{"compound": "bixbyite yttrium(III) oxide", "system": "yttrium-site calcium (Ca(Y)), charge 0, spin 1/2, on the Y site with 6 O at a mean 2.28 Å, about C1 symmetry, nucleus: Y with 6 O at 2.22 to 2.31 Å, 2.3 Å from the atom with the most spin", "method": "PBEsol on HSE06 geometries", "remark": "a lower, rearranged state exists; the isotropic part lacks core polarization", "isotropic part of the ⁸⁹Y hyperfine tensor [MHz]": 5.58, "Y-89 axial HFCC b (A∥ = a_iso + 2b) [MHz]": -0.42}